{"formula": "trigonal TiMnTe4", "sg": "P-3m1", "xc": "MN15-L", "magnetic moment [μB/atom]": 0.52}
{"formula": "hexagonal Hf2BiN", "sg": "P6_3/mmc", "xc": "r²SCAN", "density [g/cm³]": 13.69, "mean distance to the nearest neighbour [Å]": 2.471, "lattice constant a [Å]": 3.485, "lattice constant c [Å]": 13.38, "mean distance from the Bi site to its 12 nearest neighbours [Å]": 3.253}
{"formula": "tetragonal Fe4Ir", "sg": "I4/m", "case": "+3% uniaxial deformation along [110], cell otherwise fixed", "xc": "SevenNet-0 (machine-learned potential)", "remark": "without LO-TO splitting", "highest zone-center phonon [cm-1]": 303}
{"formula": "trigonal Cd4Sn2SeTe5", "sg": "P3m1", "case": "in the Pb4Sn2SeTe5 lattice", "xc": "PBEsol", "computed band gap [eV]": 0.00}
{"formula": "rhombohedral Tl2NbIO6", "sg": "R3m", "xc": "PBEsol", "remark": "doubtful", "electron effective mass [m_e]": 1.58}
{"formula": "monoclinic Cd4SeS2Te", "sg": "Pm", "xc": "PBEsol", "longitudinal speed of sound in a polycrystal [km/s]": 3.678, "transverse speed of sound in a polycrystal [km/s]": 1.686, "elastic Debye temperature [K]": 186.9}
{"formula": "tetragonal Na2CsNbO4", "sg": "I-42m", "xc": "GAM", "static dielectric constant": 7.0}
{"formula": "orthorhombic TiPt2", "sg": "Immm", "xc": "HSE06", "transverse speed of sound in a polycrystal [km/s]": 2.335, "elastic Debye temperature [K]": 315.4}
{"formula": "trigonal ScZrSnC", "sg": "P-3m1", "xc": "HSEsol", "lowest optical phonon at the zone centre (negative if imaginary) [cm⁻¹]": 67.04}
{"formula": "IrO2", "sg": "P42/mnm", "xc": "LDA", "density of states within about 0.2 eV of the Fermi level [states/eV per atom]": 0.468}
{"formula": "Ba4AsCl5", "sg": "Immm", "xc": "PBEsol", "remark": "doubtful", "hole mass (harmonic mean over directions) [m_e]": 0.749}
{"formula": "orthorhombic MnCoNi4", "sg": "Pmm2", "case": "pressure: 20 GPa", "xc": "PET-OMat-S (machine-learned potential)", "volume [Å³/atom]": 9.9}